Computed values

r2SCAN gives ZrCrNi4 [F-43m] a mean Bader charge (Zr) of 1.59 e, a mean Bader charge (Cr) of 0.58 e and a mean Bader charge (Ni) of -0.54 e.